Computed values

Calculations on the reactant complex of the gas-phase ligand exchange Ru(EtCp)2 + AlCl3 → Ru(EtCp)Cl + Al(EtCp)Cl2 (singlet) with PBE0-D3(BJ)//ωB97X-D3(BJ) (remark: not checked against measurements) yield an enthalpy at 298 K relative to the separated reactants of -77.8 kJ/mol.